## dissociation of adsorbed HCl into Cl* and H* on Mo(110) at a Cl precoverage of 8.9 nm⁻², 1.12 nm² cell
optB88-vdW//rev-vdW-DF2 results
remark: the same calculation in rev-vdW-DF2 missed its lab check on clean surfaces' barriers; the barrier may be too high, as the path starts above the reactants' lowest state; the layer rearranges into a higher form than its reference, and a lower one may exist
activation energy (Ea) relative to the adsorbed reactant state: 0.85 eV
ETS relative to the gas-phase reactant: 0.61 eV

## the reaction RuO(PhEt)* → Ru(PhEt)* + O* on Ru(10-11), PhEt: ethylbenzene
RPBE//rev-vdW-DF2 results
remark: the top lies below the separated reactants or products
activation energy (Ea) relative to the adsorbed reactant state: -0.02 eV